cubic PbSnSr6O2 [Fm-3m, cubic]
functional: PBEsol
E_form: -1.56 eV per atom

antifluorite Rb2S [Fm-3m], +0.75% uniaxial strain along [001]
functional: r2SCAN
calculated minimum vertical band gap: 2.717 eV

hexagonal W2TaCN2 [P-6m2, hexagonal]
functional: PBEsol
ρλ figure of merit for basal-plane transport: 12.01 10⁻¹⁶ Ω m²
out-of-plane (c-axis) ρλ product: 12.79 10⁻¹⁶ Ω m²
Poisson's ratio (Voigt–Reuss–Hill average): 0.236
aggregate compressional wave velocity V_P: 6.793 km s⁻¹
polycrystalline shear wave velocity: 3.992 km s⁻¹
Θ_D (elastic): 605.4 K

cubic diamond (C)
functional: PBE+D2
m_h* (harmonic average over directions): 0.346 m_e
experiment: hole mass 1.1 m_e (diamond, single crystal, effective mass from Hall data, natural p-type, Hall measurements)